DFT results

hybrid DFT (HSE06) gives silver aluminum selenide (AgAlSe2) (R-3m, rhombohedral) an a-axis length of 3.748 Å, a cell parameter along the c axis of 22.99 Å, a volumetric mass density of 5.216 g/cm³ and an average nearest-neighbor distance of 2.498 Å. In experiments on AgAlSe2 (chalcopyrite, I-42d), the density is 5.07 g/cm³ (X-ray).